First-principles data

an adlayer of NO on Pt(111), 1.29 nm² cell / rev-vdW-DF2 (remark: a forced packing, past saturation) / work function Φ at 13.2 nm⁻² 5.87 eV / mean atoms-in-molecules (Bader) net charge per adsorbate at 13.2 per square nanometre -0.25 e / work function Φ at 14.8 nm⁻² 6.68 eV / mean atoms-in-molecules (Bader) net charge per adsorbate at 14.8 per square nanometre -0.38 e
ruthenium (10-11) surface with adsorbed NO, surface cell area 0.93 nm² / rev-vdW-DF2 / work function Φ at 1.1 nm⁻² 5.35 eV / mean atoms-in-molecules (Bader) net charge per adsorbate at 1.1 per square nanometre -0.97 e / work function Φ at 3.2 nm⁻² 5.64 eV / mean atoms-in-molecules (Bader) net charge per adsorbate at 3.2 per square nanometre -0.95 e / work function Φ at 4.3 nm⁻² 5.69 eV / mean atoms-in-molecules (Bader) net charge per adsorbate at 4.3 per square nanometre -0.79 e
adsorbed layer of Cl atoms on Co/Si-terminated CoSi2(110), surface cell area 1.21 nm² / rev-vdW-DF2 / work function Φ at 10.7 nm⁻² 5.57 eV / mean atoms-in-molecules (Bader) net charge per adsorbate at 10.7 per square nanometre -0.60 e / work function Φ at 13.2 nm⁻² 5.50 eV / mean atoms-in-molecules (Bader) net charge per adsorbate at 13.2 per square nanometre -0.59 e
clean (110) facet of W, full inhibitor layer of (3-aminopropyl)triethoxysilane (bound by APTES → SiC7H18NO2* + C2H5O*), 1.48 nm² surface unit cell, packing density 1.3 molecules/nm² / r2SCAN+rVV10 / work function 2.45 eV
NiSi (#62), isolated 1.84 nm thick (010) slab, 11-atomic-layer-thick film / PBEsol on rescaled r2SCAN geometries (remark: this method missed its lab check on elements' work functions) / work function 4.86 eV
an adlayer of HCOO on Mo(111), 1.2 nm² cell / rev-vdW-DF2 (remark: the surface itself rearranges; at best metastable in rev-vdW-DF2; a forced packing, past saturation) / work function Φ at 13.3 nm⁻² 6.18 eV / mean atoms-in-molecules (Bader) net charge per adsorbate at 13.3 per square nanometre -0.91 e
P-covered Rh(111) surface (atomic P adlayer), surface cell area 1.01 nm² / rev-vdW-DF2 / work function Φ at 7.9 nm⁻² 5.23 eV / mean atoms-in-molecules (Bader) net charge per adsorbate at 7.9 per square nanometre 0.18 e / work function Φ at 9.9 nm⁻² 5.20 eV / mean atoms-in-molecules (Bader) net charge per adsorbate at 9.9 per square nanometre 0.16 e / work function Φ at 11.9 nm⁻² 5.20 eV / mean atoms-in-molecules (Bader) net charge per adsorbate at 11.9 per square nanometre 0.14 e
copper (111) surface with adsorbed NH, surface cell area 0.9 nm² / rev-vdW-DF2 (remark: at best metastable in rev-vdW-DF2) / work function Φ at 15.5 nm⁻² 2.83 eV / mean atoms-in-molecules (Bader) net charge per adsorbate at 15.5 per square nanometre -0.56 e
coherent Ni film on TiN(111) whose next N plane is entirely O, 2-ML overlayer / r2SCAN+rVV10 (remark: an idealized termination) / work function 4.15 eV / d_min between first-ML atoms and substrate O 1.92 Å / QTAIM (Bader) charge per atom of the first layer 0.27 e / magnitude of the Hirshfeld spin moment per top-layer atom 0.93 Bohr magnetons / surface-layer d-band centre with respect to the Fermi level -1.73 eV
adlayer of atomic Si on Si-terminated TiSi(210) (axes b < c < a), surface cell area 0.97 nm² / rev-vdW-DF2 / work function Φ at 1.0 nm⁻² 4.68 eV / mean atoms-in-molecules (Bader) net charge per adsorbate at 1.0 per square nanometre -0.27 e / work function Φ at 14.4 nm⁻² 4.76 eV / mean atoms-in-molecules (Bader) net charge per adsorbate at 14.4 per square nanometre -0.13 e / work function Φ at 15.4 nm⁻² 4.65 eV / mean atoms-in-molecules (Bader) net charge per adsorbate at 15.4 per square nanometre -0.13 e
nickel (111) surface with adsorbed CO, surface cell area 0.85 nm² / rev-vdW-DF2 (remark: lies above a mixture of thinner and denser layers in rev-vdW-DF2) / work function Φ at 10.6 nm⁻² 7.11 eV / mean atoms-in-molecules (Bader) net charge per adsorbate at 10.6 per square nanometre -0.28 e
an adlayer of SiH on Co(0001), 0.85 nm² cell / rev-vdW-DF2 / work function Φ at 14.1 nm⁻² 4.39 eV / mean atoms-in-molecules (Bader) net charge per adsorbate at 14.1 per square nanometre 0.23 e / work function Φ at 15.3 nm⁻² 4.44 eV / mean atoms-in-molecules (Bader) net charge per adsorbate at 15.3 per square nanometre 0.21 e / work function Φ at 18.8 nm⁻² 4.35 eV / mean atoms-in-molecules (Bader) net charge per adsorbate at 18.8 per square nanometre 0.13 e
single Hf atom on free-standing graphene with a one-ring six-atom hole, as adsorbed, periodic sheet model with 66 atoms / r2SCAN+rVV10 / adatom-side work function 4.83 eV
Al3Ti (#139), isolated [100] nanowire with a diameter of 0.46 nm, made, D022 structure, 4 atoms per repeat, as Al3Ti / PBEsol on rescaled r2SCAN geometries (remark: this method missed its lab check on elements' work functions) / work function 3.88 eV
single K atom on suspended graphene with a hexavacancy (one C6 ring missing) whose 6 rim atoms are each saturated with one H, as adsorbed, periodic sheet model with 72 atoms / r2SCAN+rVV10 / adatom-side work function 2.33 eV
an adlayer of N(CH3)2 on Al/Ni-terminated NiAl(110), 0.94 nm² cell / rev-vdW-DF2 / work function Φ at 1.1 nm⁻² 4.25 eV / mean atoms-in-molecules (Bader) net charge per adsorbate at 1.1 per square nanometre -0.86 e / work function Φ at 2.1 nm⁻² 3.82 eV / mean atoms-in-molecules (Bader) net charge per adsorbate at 2.1 per square nanometre -0.79 e / work function Φ at 3.2 nm⁻² 3.52 eV / mean atoms-in-molecules (Bader) net charge per adsorbate at 3.2 per square nanometre -0.77 e
Ir(100) slab, initially bare, with H surface coverage of 0.9 atoms per square nanometre, 1.18 nm² surface cell / r2SCAN+rVV10 (remark: this method missed its lab check on level shifts) / work function 5.73 eV / work function change upon surface modification 0.00 eV
an adlayer of Me-amd on Si-terminated NiSi2(111), 1.54 nm² cell, Me-amd: N,N'-dimethylacetamidinate / rev-vdW-DF2 / work function Φ at 0.7 nm⁻² 3.62 eV / mean atoms-in-molecules (Bader) net charge per adsorbate at 0.7 per square nanometre -0.83 e / work function Φ at 1.3 nm⁻² 2.85 eV / mean atoms-in-molecules (Bader) net charge per adsorbate at 1.3 per square nanometre -0.87 e / work function Φ at 2.0 nm⁻² 2.40 eV / mean atoms-in-molecules (Bader) net charge per adsorbate at 2.0 per square nanometre -0.90 e
an adlayer of CH3O on Al/Sc-terminated Al3Sc(111), 1.16 nm² cell / rev-vdW-DF2 / work function Φ at 6.9 nm⁻² 2.38 eV / mean atoms-in-molecules (Bader) net charge per adsorbate at 6.9 per square nanometre -0.92 e / work function Φ at 8.6 nm⁻² 2.27 eV / mean atoms-in-molecules (Bader) net charge per adsorbate at 8.6 per square nanometre -0.90 e / work function Φ at 10.3 nm⁻² 2.06 eV / mean atoms-in-molecules (Bader) net charge per adsorbate at 10.3 per square nanometre -0.89 e
adlayer of tmeda on Al/Co-terminated CoAl(110), 1.6 nm² cell, tmeda: tetramethylethylenediamine / rev-vdW-DF2 (remark: at best metastable in rev-vdW-DF2) / work function Φ at 2.5 nm⁻² 3.07 eV / mean atoms-in-molecules (Bader) net charge per adsorbate at 2.5 per square nanometre -0.09 e
clean TiN(100), inhibitor layer of 3-hexyne (bound by hexyne → C6H9* + ½ H2), 1.78 nm² surface unit cell, packing density 0.6 molecules/nm² / r2SCAN+rVV10 (remark: its electronic state is in doubt) / work function 2.95 eV
WSi2 (#139), isolated 0.39 nm thick (001) slab, slab of 3 atomic layers cleaved to leave Si 1.29 Å above the underlying W plane on each face / RPBE on rescaled r2SCAN geometries (remark: this method missed its lab check on elements' work functions) / work function 4.48 eV
RuSi (#221), isolated 1.9 nm thick (100) slab, 13-layer slab, Si-terminated on both sides / r²SCAN (remark: this method missed its lab check on elements' work functions) / work function 5.55 eV
TiSi2 (#70), isolated [001] nanowire with a diameter of 0.79 nm, made, a < b < c setting, 30 atoms per wire unit cell, composition Ti10Si20 / r²SCAN (remark: this method missed its lab check on elements' work functions; partly reconstructed from the ideal cut; counted from a Fermi level inside its gap) / work function 3.95 eV